DFT results

## NpPtK₂O₆ in I4/mmm, #139
DFT-r2SCAN results
mean Bader basin volume (K): 19.6 Å³
mean Bader basin volume (Pt): 17.9 Å³
mean Bader basin volume (Np): 13.5 Å³
mean Bader basin volume (O): 14.9 Å³

## Au₅Ni₂La₅ in C2/m, #12
DFT-r2SCAN results
mean Bader basin volume (La): 22.6 Å³
mean Bader basin volume (Ni): 17.4 Å³
mean Bader basin volume (Au): 29.7 Å³

## Pt₆BaB₄ in P-3m1, #164
DFT-r2SCAN results
mean Bader basin volume (Ba): 25.5 Å³
mean Bader basin volume (Pt): 20.4 Å³
mean Bader basin volume (B): 6.9 Å³

## Ba2V(BO3)2 in C2/m
r2SCAN+U results
mean Bader basin volume (Ba): 21.9 Å³
mean Bader basin volume (V): 10.2 Å³
mean Bader basin volume (B): 1.6 Å³
mean Bader basin volume (O): 13.9 Å³

## C12H14F3NO4SSn in P-1
r2SCAN+rVV10 results
mean Bader basin volume (N): 12.2 Å³
mean Bader basin volume (H): 6.7 Å³
mean Bader basin volume (Sn): 23.6 Å³
mean Bader basin volume (C): 9.1 Å³
mean Bader basin volume (O): 16.4 Å³
mean Bader basin volume (S): 4.8 Å³

## SnPt₃Rh₄ in C2/m, #12
DFT-r2SCAN results
mean Bader basin volume (Rh): 14.3 Å³
mean Bader basin volume (Pt): 16.3 Å³
mean Bader basin volume (Sn): 13.7 Å³

## WNbCe₂N₆ in P2₁/c, #14
DFT-r2SCAN results
mean Bader basin volume (Ce): 16.0 Å³
mean Bader basin volume (Nb): 9.6 Å³
mean Bader basin volume (W): 9.6 Å³
mean Bader basin volume (N): 12.2 Å³

## Al₄Pd₂LaCa in Amm2, #38
DFT-r2SCAN results
mean Bader basin volume (Ca): 14.8 Å³
mean Bader basin volume (La): 23.7 Å³
mean Bader basin volume (Pd): 32.6 Å³
mean Bader basin volume (Al): 15.9 Å³